First-principles data

| Compound | Symmetry | Case | Functional | Remark | Result |
|---|---|---|---|---|---|
| trigonal FeBaSeO6 | P312 | - | DFT-HSE06 | - | effective mass of electrons 1.45 m_e |
| cubic potassium hexachlorostannate(IV) | Fm-3m | -0.75% uniaxial deformation along [110] | DFT-PBEsol | - | ΔE vs. the undeformed cell 0.199 meV atom⁻¹; σ (uniaxial, tension positive) -0.167 GPa |
| AgH4C2N3Te2 | P21/c | - | SevenNet-0+D3(BJ) (machine-learned potential) | doubtful: it relaxed to a cell whose proportions differ from the given one's by over 8% | E<sub>form</sub> -0.03 eV/atom |
| ordered Sn<sub>0.5</sub>Ge<sub>2.5</sub>N<sub>4</sub> | F-43m | - | DFT-HSE06 | - | volume 10.4 Å3/atom |
| Pt<sub>5</sub>SSe<sub>8</sub>Te | P3m1 | (0001)-plane biaxial strain: +2.25%, cell clamped out of plane | r²SCAN+D3(BJ) | - | density of electronic states g(E) within roughly 0.4 eV on either side of the Fermi level 0.254 states/eV per atom; ΔE vs. the undeformed cell 14.91 meV atom⁻¹; mean in-plane normal stress in the tension-positive convention 4.843 GPa |
| Co<sub>3</sub>CuInBi | P3m1 | - | DFT-r2SCAN | - | net magnetic moment μ 0.47 μB/atom |
| InAl<sub>4</sub>P<sub>4</sub>Sb | Imm2 | using the InAl<sub>4</sub>P<sub>4</sub>As cell parameters | DFT-PBEsol | doubtful: the gap is so narrow that the bands may be crossed or inverted | computed E<sub>gap</sub> 0.02 eV |
| Ca<sub>3</sub>MgMo<sub>4</sub>O<sub>16</sub> | C2 | under +3% shear between [001] and [010] | DFT-r2SCAN | doubtful | hole effective mass (harmonic mean over directions) 4.405 m_e |
| TlMgSbBr6 | P-31m | - | DFT-HSE06 | - | density ρ 3.977 g cm⁻³; ⟨d<sub>NN</sub>⟩ 2.788 Å; lattice parameter a 7.079 Å; lattice constant c 15.97 Å |
| LiSr<sub>2</sub>AgP<sub>2</sub> | Pmma | - | DFT-PBEsol | - | relative energy vs. P-6m2 ordering 1.933 meV atom⁻¹ |
| Mn<sub>3</sub>Fe<sub>2</sub>Ni<sub>2</sub> | R3m | - | DFT-r2SCAN | - | density of electronic states g(E) within roughly 0.2 eV on either side of the Fermi level 1.490 states/eV per atom |
| TiPt | R-3m | - | WC | - | density of electronic states g(E) within roughly 0.2 eV on either side of the Fermi level 1.340 states/eV per atom; Fermi velocity averaged over the Fermi surface 3.295 10⁵ m/s |